First-principles data

## Mg14Si5O24 [Pbam], -1% biaxial strain in the (001) plane
DFT-PBEsol results
strain-induced change in total energy: 2.045 meV per atom
mean in-plane normal stress in the tension-positive convention: -3.384 GPa

## In3S4 [Cmmm], -3% uniaxial strain along [010]
PET-MAD-S 1.6 (machine-learned potential) results
strain-induced change in total energy: 7.447 meV per atom
σ (uniaxial, tension positive): -3.633 GPa

## TiO2(B) [C2/m], +6.75% shear strain between [001] and [010]
DFT-PBEsol results
strain-induced change in total energy: 9.878 meV per atom
shear stress component: 3.969 GPa

## PtCo4Mn [P2/m], +4.5% uniaxial strain along [100], other dimensions held
MACE-MPA-0 (machine-learned potential) results
strain-induced change in total energy: 25.43 meV per atom
σ (uniaxial, tension positive): 13.58 GPa

## C6H8N10O10 [P-1], -1.6% biaxial strain in the (010) plane
rVV10 results
strain-induced change in total energy: 0.653 meV per atom
mean in-plane normal stress in the tension-positive convention: -0.668 GPa

## Np [P4/nmm], +3% biaxial strain in the (001) plane, other dimensions held
CHGNet 0.3.0 (machine-learned potential) results
remark: doubtful: it relaxed to a cell whose proportions differ from the given one's by over 8%
strain-induced change in total energy: 44.14 meV per atom
mean in-plane normal stress in the tension-positive convention: 9.639 GPa

## Ti5Al2C3 [R-3m], -1% biaxial strain in the (11-20) plane
SevenNet-l3i5 (machine-learned potential) results
strain-induced change in total energy: 2.445 meV per atom
mean in-plane normal stress in the tension-positive convention: -2.975 GPa

## β-MoMgO4, +1.5% uniaxial strain along [100]
DFT-r2SCAN results
strain-induced change in total energy: 0.941 meV per atom
σ (uniaxial, tension positive): 1.673 GPa

## Al2Ag3Sr [P6/mmm], -3% uniaxial strain along [0001]
DFT-PBEsol results
remark: doubtful
strain-induced change in total energy: 5.068 meV per atom

## B20 NiSi [P213], +3% shear strain between [001] and [110]
PET-OMat-S (machine-learned potential) results
strain-induced change in total energy: 1.613 meV per atom
shear stress component: 1.505 GPa

## NiCo3Pt [R3m], +1.5% uniaxial strain along [010], other dimensions held
PET-OMat-S (machine-learned potential) results
strain-induced change in total energy: 3.119 meV per atom
σ (uniaxial, tension positive): 5.329 GPa

## Zn2MoTi2Zr [Cmmm], -1.5% uniaxial strain along [001]
MACE-MPA-0 (machine-learned potential) results
strain-induced change in total energy: 1.434 meV per atom
σ (uniaxial, tension positive): -1.814 GPa